{"compound": "amorphous SiO2 with 4.1 OH per nm²", "system": "reaction O-H* + Hf(NMe2)4 → O-Hf(NMe2)3* + HNMe2 (Hf(NMe2)4 = tetrakis(dimethylamido)hafnium) at a full inhibitor layer of butyltrihydroxysilane (bound by Si(nBu)(OH)3 + H* → SiC4H11O2* + H2O; 2.8 per nm²), 1.45 nm² cell, gas at 10 Pa", "method": "transition-state theory on ωB97M-V//r2SCAN+rVV10", "remark": "not checked against measurements; an unconfirmed saddle; one patch of a glass that a learned potential made; the slab has a lower form; with estimated vibrations", "log10 of the rate constant from the adsorbed state in s⁻¹ at 250 °C": 2.6}
{"compound": "an isolated pair of neutral Si and Tl atoms", "system": "lowest electronic state found", "method": "scalar-relativistic r2SCAN", "E(HOMO) at a distance of 1.2 Å [eV]": -5.53, "E(HOMO) at a distance of 1.3 Å [eV]": -5.37, "E(HOMO) at a distance of 1.4 Å [eV]": -5.24, "E(HOMO) at a distance of 1.5 Å [eV]": -5.13, "E(HOMO) at a distance of 1.6 Å [eV]": -5.01, "E(HOMO) at a distance of 1.8 Å [eV]": -4.78}
{"compound": "a-In–Ga–Zn–O with cation ratio In:Ga:Zn = 1:2:1", "system": "O atom (bonded to 2 In and 1 Ga; 2.40 Å from the defect) at an O vacancy (charge 0; the missing O was bonded to 3 Ga; nearest metals Ga at 1.6 Å, Ga at 1.8 Å, Ga at 2.4 Å, Zn at 2.7 Å and Ga at 3.5 Å)", "method": "LAK on r2SCAN geometries", "remark": "such values missed their lab check; a learned potential made the glass", "¹⁷O QCC (C_Q) [MHz]": 4.66}
{"compound": "Cr(CO)6 on fluorinated m-HfO2(-111), surface F density 18.3 × 10¹⁴ cm⁻²", "system": "molecular adsorption, coverage 0.76 nm⁻²", "method": "RPBE-D3//r2SCAN+rVV10", "remark": "not checked against measurements; the surface is metastable, as it has a lower form; a bond of the surface opens", "adsorption energy (negative if bound) [eV]": -0.30}
{"compound": "product complex of the gas-phase ligand exchange Rh(C2H4)2(acac) + AlH3 → RhH(C2H4)2 + AlH2(acac)", "system": "singlet; acac: acetylacetonate", "method": "PBE0-D3(BJ)//ωB97X-D3(BJ)", "remark": "not checked against measurements", "enthalpy minus the summed enthalpies of the isolated reactants, all at 298 K [kJ/mol]": -261.0}
{"compound": "gas-phase reaction Rh(CH2CHCH2)(CO)2 → Rh(CH2CHCH2)(CO) + CO", "method": "CCSD(T)//PBE0-D3(BJ)", "remark": "not checked against measurements", "ΔH_rxn at 298 K [kJ/mol]": 184.4}
{"compound": "trigonal Al3Pt2", "space_group": "P-3m1, no. 164", "system": "aluminum vacancy", "method": "RPBE + transition-state theory with r2SCAN vibrations", "remark": "the same calculation in r2SCAN missed its lab check on diffusion in compounds", "base-10 logarithm of the point-defect diffusivity (cm²/s) at 300 °C for migration within the basal plane": -10.5}
{"compound": "gas-phase dissociation SnMe(OH)2 → Sn(OH)2 + CH3", "method": "PBE0-D3(BJ)//ωB97X-D3(BJ)", "remark": "not checked against measurements", "bond dissociation energy at 0 K [eV]": 0.83}
{"compound": "H abstraction from adsorbed cyclo[CCHCHCHCHCH] giving adsorbed cyclo[CCCHCHCHCH] and adsorbed H on Ru/Si-terminated CsCl-type RuSi(110)", "method": "harmonic transition-state theory on optB88-vdW//rev-vdW-DF2", "remark": "the same calculation in rev-vdW-DF2 missed its lab check on barriers", "log10(kf/s⁻¹) at 200 °C": 4.4, "log10(kf/s⁻¹) at 300 °C": 6.0, "log10(kf/s⁻¹) at 400 °C": 7.1, "base-10 logarithm of the per-site reverse rate constant in s⁻¹ at 300 °C and unit coverages": 9.0}
{"compound": "a 5-layer stack of MoS2 in AbA BcB CbC AcA CbC stacking", "system": "sites lettered from the bottom, anions in capitals", "method": "optB86b-vdW", "remark": "not checked against measurements", "absolute VBM position (referenced to the vacuum above) [eV]": -5.524, "conduction band minimum relative to the top vacuum level [eV]": -4.544}
{"compound": "tetragonal Hf0.5Zr0.5O2 (P42/nmc) whose cation sites are 3.12% La and 3.12% Ga and whose O sites are 1.56% vacant for charge compensation", "system": "σ = 0, single SQS configuration, Hf15Zr15LaGaO63", "method": "r2SCAN+rVV10", "mean Bader net atomic charge on lanthanum [e]": 2.15, "mean Bader net atomic charge on hafnium [e]": 2.73, "mean Bader net atomic charge on zirconium [e]": 2.69, "mean Bader net atomic charge on gallium [e]": 2.00, "mean Bader net atomic charge on oxygen [e]": -1.36}
{"compound": "HfO2/SiO2/Si(110)", "system": "model's 24 O atoms bonded to two Si in the amorphous SiO2 on the channel's lower face in a stack", "method": "PBEsol on HSE06 geometries", "remark": "atoms' shifts narrowly missed their lab check; one small model of the interface; includes this model's interface dipole", "mean O 1s binding energy shift in the initial-state approximation with respect to the average line position within the amorphous SiO2 on top of the channel [eV]": -0.20, "minimum initial-state ΔBE(O 1s) vs. the interior average of the amorphous SiO2 on top of the channel [eV]": -0.63, "highest O 1s binding energy shift neglecting final-state effects, measured from the average line inside the amorphous SiO2 atop the channel [eV]": 0.22}
{"compound": "wurtzite ZnO with 4.17% of the anions replaced by S", "system": "no external stress, supercell composition Zn48O46S2, one polar domain", "method": "GGA-PBEsol", "remark": "not checked against measurements", "elastic tensor component C11 [GPa]": 197, "elastic tensor component C12 [GPa]": 119, "elastic tensor component C13 [GPa]": 106, "elastic tensor component C33 [GPa]": 213, "elastic tensor component C44 [GPa]": 36}
{"compound": "gaseous NbMe2", "system": "name: dimethylniobium", "method": "r2SCAN-D4//ωB97X-D3(BJ)", "remark": "not checked against measurements", "vertical ionisation energy (VIE) [eV]": 6.87, "adiabatic ionization potential [eV]": 6.62, "VEA [eV]": 0.34}
{"compound": "a-TiO2 with a surface OH coverage of 4.1 per nm²", "system": "reaction O-H* + Hf(NMe2)4 → O-Hf(NMe2)3* + HNMe2 (Hf(NMe2)4 = tetrakis(dimethylamido)hafnium) at a full inhibitor layer of trimethoxy(propyl)silane (bound by Si(nPr)(OMe)3 + H* → SiC5H13O2* + CH4O; 2.0 per nm²), surface cell area 1.46 nm²", "method": "rev-vdW-DF2//r2SCAN+rVV10", "remark": "not checked against measurements; from a constrained structure, not a true saddle; one patch of a glass that a learned potential made; other bonds change too; the top may be a constrained point on the way into the layer", "ΔETS (vs. separated reactants) [eV]": -0.11, "energy barrier with respect to the adsorbed state [eV]": 0.69, "shift of the transition-state energy by the inhibitor, inhibited less uninhibited surface, each at its best site [eV]": 1.65}
{"compound": "elemental silicon", "system": "oxygen at a substitutional site, charge 0, C2v symmetry, local vibrational mode: the highest of 2, an asymmetric Si-O-Si stretch", "method": "r²SCAN", "harmonic vibrational frequency [1/cm]": 850, "ω_harm (64-site cell, 1 k-point) [1/cm]": 834, "harmonic LVM frequency with the defect's ¹⁶O replaced by ¹⁸O [1/cm]": 813}
{"compound": "a-In–Ga–Zn–O with cation ratio In:Ga:Zn = 3:1:1", "system": "In atom (neighbours O at 2.06, 2.10, 2.11, 2.12 and 2.24 Å; nearest metal In at 3.19 Å; 2.28 Å from the defect) at an O vacancy (charge +1; the missing O was bonded to 4 In; nearest metals In at 2.2 Å, In at 2.2 Å, In at 2.3 Å, In at 2.3 Å and Ga at 3.8 Å)", "method": "r²SCAN", "remark": "a learned potential made the glass; it may ionize in a larger cell; this form is never the stable one in HSE06", "local s spin magnetization inside the PAW sphere [electrons]": 0.003, "p contribution to the atom's net spin in its projector augmented-wave (PAW) sphere [electrons]": 0.001, "on-site d spin population (PAW sphere) [electrons]": 0.002}
{"compound": "single iridium adatom on a bare MgO(100) surface", "method": "r2SCAN+rVV10", "shortest distance to an O atom at the most stable adsorption site [Å]": 1.98, "elevation above the unadsorbed surface's outermost atom at the energetically lowest site [Å]": 1.96, "QTAIM (Bader) charge at the minimum-energy site [e]": -0.35, "adatom spin moment magnitude (Hirshfeld) at the preferred adsorption site [Bohr magnetons]": 1.00}
{"compound": "Cu", "space_group": "Fm-3m", "system": "Li migration by the vacancy mechanism, on Cu's site, paired with a vacancy of Cu", "method": "RPBE on r2SCAN geometries", "remark": "the same calculation in r2SCAN missed its lab check on differences between solutes", "activation energy of diffusion with equilibrium vacancies [eV]": 1.57, "extrinsic diffusion activation energy (fixed vacancy concentration) [eV]": 0.61}
{"compound": "transition state for diffusion of N into the Al-terminated θ-CuAl2(001) surface", "system": "between the most stable absorbed states of N at depths ≤ 2.15 Å and 2.15–5 Å, at 1.4 atoms/nm²", "method": "rev-vdW-DF2", "height h of N above the top atoms of the bare surface [Å]": -2.37, "closest nitrogen–aluminum contact distance [Å]": 1.89, "Bader charge on N [e]": -2.35}
{"compound": "ZrO2:Zn (Pca2₁, 9.38% cation-site substitution, 4.69% of O sites vacant for charge balance)", "system": "stress-free, single Zr29Zn3O61 special quasirandom structure, collective polarization reversal through the Pbcm intermediate with oxygen crossing the cation planes", "method": "HSE06 on r2SCAN+rVV10 geometries", "calculated band gap (at the transition state) [eV]": 4.7}
{"compound": "N-doped amorphous Ga-Zn-O (one N_O, Ga:Zn = 1:5)", "system": "O site with d(O–Ga) = 1.84 Å and d(O–Zn) = 1.96, 2.06, 2.15 Å in the defect-free cell", "method": "DD-PBE0", "remark": "a learned potential made the glass; not checked against measurements, and a related check on crystals missed; a single hole may be bound too weakly; one site in one model", "defect correlation energy U_eff [eV]": 0.09}
{"compound": "180° domain wall on (10-10) in wurtzite-type AlN containing an Al vacancy", "system": "zigzag inversion domain wall IDB*, defect charge -3, one defect in every 93 Å² of wall plane, wall held planar throughout its motion", "method": "r2SCAN on r2SCAN+rVV10 geometries", "remark": "not checked against measurements", "DW migration barrier, defect-free, same wall area [eV]": 3.110}
{"compound": "adsorbate-free TiN(100)", "system": "ordered monolayer of the thiol C18H38S (R-SH → RS* + ½ H2, R = octadecyl)", "method": "rev-vdW-DF2", "remark": "not checked against measurements; a small difference, which magnifies errors", "grafting energy per additional molecule between grafting densities of 3.20 and 3.74 nm⁻² (negative = favourable) [eV]": -2.1, "grafting energy per additional molecule between grafting densities of 3.74 and 4.48 nm⁻² (negative = favourable) [eV]": -3.3}